Computed values

gaseous Ir(C5Me5)(C2H4)2, name: bis(ethylene)(pentamethylcyclopentadienyl)iridium by G0W0@ωB97X-D3(BJ)//ωB97X-D3(BJ) (remark: not checked against measurements) -> electron binding energy of occupied level 19, numbered downward from the highest with degenerate levels taken together 15.7 eV, electron binding energy of occupied level 20, numbered downward from the highest with degenerate levels taken together 17.1 eV, electron binding energy of occupied level 21, numbered downward from the highest with degenerate levels taken together 18.4 eV, electron binding energy of occupied level 22, numbered downward from the highest with degenerate levels taken together 18.8 eV, electron binding energy of occupied level 23, numbered downward from the highest with degenerate levels taken together 20.3 eV, electron binding energy of occupied level 24, numbered downward from the highest with degenerate levels taken together 23.0 eV
aqueous conversion of [Te(C6H6O7)(OH)2(H2O)] (distorted octahedral, singlet, ligand bound by 1 alcohol O and 2 carboxyl O, protonated at carboxyl O ×2) to [Te(C6H6O7)(OH)2] (square pyramidal, singlet, ligand bound by 1 alcohol O and 2 carboxyl O, protonated at carboxyl O ×2), balanced by liquid water; ligand, in any protonation state: citrate by ωB97M-V/SMD//B3LYP-D4 with no outer waters (remark: not checked against measurements) -> standard ΔG at 25 °C -20.6 kJ mol⁻¹
bare rhodium (111) substrate, band of the bend of CH bonded to two C and Co (mixed with the C-C stretch of CH bonded to two C and Co; the 3rd highest in wavenumber of 6 such; 2 modes per cell) at the reacting site after the step CoCp(CO)2 → Co(C5H5)(CO)* + CO*, 1.0 nm² cell by DFT (PBEsol) (remark: such values missed their lab check in r2SCAN+rVV10; the product may have lower forms) -> intensity-weighted mean harmonic frequency 1028 1/cm
the reaction Ir(CH2CHCHCH2)(Cp)* → Ir(CH2CHCCH2)(Cp)* + H* on Ir(111) precovered with 7.4 O per nm², 1.61 nm² cell by rev-vdW-DF2 (remark: this method missed its lab check on clean surfaces' barriers) -> E$_{a}$ from the adsorbed reactant 0.53 eV, transition-state destabilisation relative to the clean surface, both energies referenced to the gas (positive = less stable) 0.14 eV
amorphous Ga-Zn oxide (Ga:Zn = 1:1), O atom (bonded to 2 Ga and 2 Zn; 3.41 Å from the defect) at an O vacancy holding one H (charge -1; as H on metal; the missing O was bonded to 2 Ga and 1 Zn; nearest metals Ga at 1.2 Å, Ga at 1.7 Å, Zn at 2.7 Å, Ga at 3.5 Å and Zn at 3.6 Å) by r2SCAN meta-GGA (remark: such values missed their lab check; a learned potential made the glass; metals trap two of the electrons) -> ¹⁷O QCC (C_Q) -2.85 MHz, EFG tensor asymmetry 0.26
bare Ta(110) slab, Si atom (bonded to N and 3 C) of intact adsorbed SiMe3(NMe2), coverage 0.81 per nm² by r²SCAN ΔSCF on r²SCAN+rVV10 geometries (remark: not checked against measurements) -> core-level Si 2p3/2 binding-energy shift (relative to Si bonded to N and 3 C in gaseous SiMe3(NMe2), after adding the adsorbate-free surface's work function) 0.40 eV, initial-state part of the Si 2p3/2 shift (relative to Si bonded to N and 3 C in gaseous SiMe3(NMe2), after adding the adsorbate-free surface's work function) 2.29 eV, final-state (screening) part of the Si 2p3/2 shift (relative to Si bonded to N and 3 C in gaseous SiMe3(NMe2), after adding the adsorbate-free surface's work function) -1.89 eV
a-InZnO (In:Zn = 1:3), O atom (of those within 4 Å) whose 1s level changes most at an O vacancy (charge +2) by LAK on r²SCAN geometries (remark: such values missed their lab check; a learned potential made the glass; some sites include a lasting rearrangement of the glass) -> mean abs(C_Q) of ¹⁷O over 8 sites coordinated by 4 Zn 2.88 MHz
alpha-quartz SiO$_{2}$, complex of Si-site Zr and Si-site As, net spin 1 μB at charge 0 and 0 μB at charge -1 by DD-r²SCAN (remark: one charge is never the lowest (negative U)) -> transition level ε(-1/0) measured from the VBM 5.46 eV, transition level ε(-1/0) measured down from the CBM 5.12 eV
amorphous InGaZnO4 (cooled at 3 K/ps), Zn atom (bonded to 4 O; 2.27 Å from the defect) at an O vacancy (charge +2; the missing O was bonded to 2 In, 1 Ga and 1 Zn; nearest metals Zn at 2.3 Å, Ga at 2.3 Å, In at 2.4 Å, In at 2.4 Å and Zn at 3.7 Å) by LAK on r²SCAN geometries (remark: such values missed their lab check; a learned potential made the glass) -> C_Q(⁶⁷Zn) -29.0 MHz
wurtzite GaN (P63mc), As on N's site next to Li on Ga's site, charge -1, spin 1/2, about C3v symmetry, nucleus: Ga with 3 N at 1.93 to 1.95 Å and 1 As at 2.30 Å, 2.3 Å from the atom with the most spin, mean of 3 alike by PBEsol on HSE06 geometries (remark: the isotropic part lacks core polarization) -> isotropic hyperfine parameter a(⁶⁹Ga) 8.11 MHz, ⁶⁹Ga anisotropic hyperfine parameter b (A∥ = a + 2b) 6.56 MHz
adsorbed cyclo[C(CH$_{2}$CH$_{3}$)CH$_{2}$CH$_{2}$CHCH] on the Al-terminated Ni$_{2}$Al$_{3}$(10$\bar{1}$1) surface by optB88-vdW//rev-vdW-DF2 (remark: the same calculation in rev-vdW-DF2 missed its lab check) -> reaction energy of formation from gaseous CH$_{4}$ and gaseous H$_{2}$ 4.55 eV
wurtzite ZnO (P6$_{3}$mc), complex of Zn-site Mg and Zn-site Ag, charge +1, spin 1, about C1 symmetry, nucleus: Zn with 4 O at 1.95 to 2.03 Å, 3.31 Å from the atom with the most spin by PBEsol on HSE06 geometries -> ⁶⁷Zn quadrupolar coupling constant C$_{Q}$ 10.3 MHz, spin-up minus spin-down electron count in the atom's Voronoi cell 0.009 electrons